Computed values

formula & case & theory & remark & result \\
\hline
reaction Ru(cymene)(chd)* + O* → Ru(chd)* + cyclo[C(CH(CH3)2)CH(O)CHC(CH3)CHCH]* on Ru(0001) & chd: 1,3-cyclohexadiene, cymene: p-cymene & harmonic transition-state theory on optB88-vdW//rev-vdW-DF2 & the same calculation in rev-vdW-DF2 missed its lab check on barriers; only an estimate, as no saddle converged & lg(kf/s⁻¹) at 200 °C, site-normalised, unit coverages -3.6; lg(kf/s⁻¹) at 300 °C, site-normalised, unit coverages -0.8; lg(kf/s⁻¹) at 400 °C, site-normalised, unit coverages 1.2; log10 of the reverse rate constant in s⁻¹ at 300 °C, per site at unit coverages -10.3 \\
the reaction Mo((CH3)3CN)2(N(CH3)2)2* → Mo((CH3)3CN)2(N(CH3)2)* + N(CH3)2* on Mo(110) precovered with 24.0 B per nm² & 1.75 nm² cell & harmonic transition-state theory on rev-vdW-DF2 & this method missed its lab check on clean surfaces' barriers; the search may have missed a lower arrangement of the layer; may be too fast, as any rise to the separated fragments isn't counted & log10 of the forward rate coefficient in s⁻¹ at 200 °C 8.6; log10 of the forward rate coefficient in s⁻¹ at 300 °C 9.4; log10 of the forward rate coefficient in s⁻¹ at 400 °C 9.9; log10 of the reactive sticking coefficient at 300 °C 0.0 \\